Calculated properties

Within r2SCAN, selenium replacing tellurium in trigonal Mg2Cd2S3Te in P3m1 (1 in 4) is found to have a calculated largest energy gap near the Fermi level of 0.896 eV and a calculated energy of the lowest unoccupied state relative to the highest occupied state of 0.896 eV. As measured, undoped Cu2SiS3 (phase not stated) has a band gap of 2.56 eV. Vanadium replacing silicon in orthorhombic Cu2SiS3 in Cmc21 (1 in 6) was studied in HSE06+SOC (remark: doubtful), where its calculated largest energy gap near the Fermi level equals 1.239 eV. A neutral vacant sulfur site (site 1 of 2) in orthorhombic Zn6S3Se2Te in C222 (24-atom cell) was studied in HSE06, where its calculated largest energy gap near the Fermi level equals 2.374 eV and its calculated energy of the lowest unoccupied state relative to the highest occupied state equals 2.374 eV. Boron replacing silicon (site 3 of 3) in tetragonal Si5GeSn4 in I-4m2 (1 in 15) was studied in r2SCAN+D3(BJ)-ATM, where its calculated largest energy gap near the Fermi level equals 0.472 eV and its calculated energy of the lowest unoccupied state relative to the highest occupied state equals 0.000 eV.